Calculated properties

With r2SCAN meta-GGA, we obtain for Hf5P6 (space group C2/m) a ⟨V_Bader⟩(Hf) of 13.0 Å^3 and a ⟨V_Bader⟩(P) of 24.4 Å^3.